Calculated properties

[r2SCAN] BeAl2SiN4 (I-42m): lattice thermal conductivity in its best direction at 300 K by the Boltzmann equation in r2SCAN = 118.49 W/(m K)